Calculated properties

According to rigid-ion Morse (force field), Mg14Si5O24 [Pbam] (+1% biaxial strain in the (001) plane) has a total energy per atom referenced to zero strain of 1.834 meV per atom and a mean biaxial stress (tension positive) of 2.873 GPa.